Calculations on LaGaO3 (Imma) (-2.4% biaxial strain in the (010) plane, other dimensions held) with PBEsol yield a strain-induced change in total energy of 20.59 meV/atom and a mean in-plane normal stress in the tension-positive convention of -11.82 GPa.

With PET-OMAD-S (machine-learned potential), we obtain for Ca3AsPO8 (R3m) (+2% uniaxial strain along [11-20]) a strain-induced change in total energy of 0.977 meV/atom and a σ<sub>uniaxial</sub> (tensile > 0) of 1.736 GPa.

With MACE-MPA-0 (machine-learned potential), we obtain for MnCsI<sub>3</sub> (P6<sub>3</sub>/mmc, #194) (+3% (0001) biaxial strain, out-of-plane dimension fixed) a strain-induced change in total energy of 6.384 meV/atom and a mean in-plane normal stress in the tension-positive convention of 0.737 GPa.

With Tersoff (force field), we obtain for orthorhombic tridymite (SiO<sub>2</sub>) (C222<sub>1</sub>, #20) (+2% equibiaxial strain in (001)) a strain-induced change in total energy of 5.524 meV/atom and a mean in-plane normal stress in the tension-positive convention of 2.817 GPa.

With PET-OMat-S (machine-learned potential), we obtain for ordered Hf<sub>0.5</sub>Ti<sub>0.5</sub>WO<sub>4</sub> (P2/m, #10) (-1.2% equibiaxial strain in (001)) (remark: doubtful: it relaxed to a cell whose proportions differ from the given one's by over 8%) a strain-induced change in total energy of 2.855 meV/atom and a mean in-plane normal stress in the tension-positive convention of -3.177 GPa.

With WC, we obtain for wurtzite InP (P6<sub>3</sub>mc, #186) (-1% equibiaxial strain in (0001)) a strain-induced change in total energy of 2.243 meV/atom and a mean in-plane normal stress in the tension-positive convention of -1.428 GPa.

Calculations on ordered MoS<sub>1.75</sub>Se<sub>0.25</sub> (Cm, #8) (+1.6% (100) biaxial strain, out-of-plane dimension fixed) with PBE+D3(BJ) yield a strain-induced change in total energy of 7.010 meV/atom and a mean in-plane normal stress in the tension-positive convention of 4.157 GPa.

With rigid-ion Morse (force field), we obtain for Al<sub>2</sub>CoO<sub>4</sub> spinel (ε_[110] = -1.2%, uniaxial) a strain-induced change in total energy of 1.000 meV/atom and a σ<sub>uniaxial</sub> (tensile > 0) of -2.882 GPa.

With r2SCAN, we obtain for Ga<sub>2</sub>InSb<sub>3</sub> (I-4m2, #119) (+2.4% equibiaxial strain in (100)) a strain-induced change in total energy of 10.50 meV/atom and a mean in-plane normal stress in the tension-positive convention of 2.283 GPa.

Calculations on a sheet of HfZrO3Te (+2% uniaxial strain along a shortest lattice vector) with PBEsol yield a strain-induced change in total energy of 3.583 meV/atom and a σ<sub>2D</sub> (uniaxial, tensile positive) of 2.834 N/m.

Calculations on ordered CdS<sub>0.6</sub>Se<sub>0.4</sub> (Cm, #8) (+1.5% equibiaxial strain in (001)) with PET-OMAD-S (machine-learned potential) yield a strain-induced change in total energy of 2.076 meV/atom and a mean in-plane normal stress in the tension-positive convention of 0.858 GPa.

With LDA, we obtain for BiNaRb<sub>2</sub>Cl<sub>6</sub> (P4/mmm, #123) (-1% equibiaxial strain in (001)) a strain-induced change in total energy of 1.494 meV/atom and a mean in-plane normal stress in the tension-positive convention of -0.803 GPa.